According to HSE06+D3, C28H32ZnO9 [C2] has a calculated smallest direct gap of 3.768 eV.

According to PET-OMat-S (machine-learned potential), RuCo3GeSi3 [R3] has a lowest optical phonon at the zone centre (negative if imaginary) of 143.9 cm⁻¹.

At the DFT (r2SCAN) level, NbCu2 [Immm] shows a volume of 13.7 Å³/atom.

According to DFT (PBEsol), Cd2Zn4STe2Se3 [Cm] (biaxially strained by -2% in the (001) plane) has a calculated smallest direct gap of 0.796 eV.

According to DFT (r2SCAN), Hf3Ni4Zn2 [C2/m] has a mean distance from the Hf site to its first shell of neighbours of 2.831 Å.

At the DFT (r2SCAN) level, SrCaO4 [C2/m] shows a bulk modulus of 80 GPa.

According to hybrid DFT (HSE06), Ge3S2Te4 [P3m1] (+0.5% biaxial strain in the (0001) plane) has a density of states within about 0.2 eV of the Fermi level of 0.475 states/eV per atom.

At the DFT (PBEsol) level, Sr2Mn2CP2 [C2/m] shows a calculated band gap of 0.00 eV.